Calculated properties

## Ru2RhCo3 (space group P3m1), (11-20) surface, 6.6 Å film
PBEsol results
calculated E_gap: 0.00 eV

## V₆PdPtSiGe₃ (space group Pm)
PBEsol results
calculated E_gap: 0.00 eV